| crystal | case | functional | remark | mean Born effective charge on Pr atoms [e] | mean Born effective charge on Hf atoms [e] | mean Born effective charge on O atoms [e] |
|---|---|---|---|---|---|---|
| tetragonal (P42/nmc) phase of HfO₂ doped with Pr on 18.8% of cation sites, with 4.69% of the O sites vacant for charge compensation | 0 GPa, Hf₂₆Pr₆O₆₁ quasirandom supercell, single configuration | r2SCAN+rVV10 | the tetragonal cell is distorted, and is tetragonal only on average; nearer to cubic than to tetragonal | 4.14 | 5.21 | -2.63 |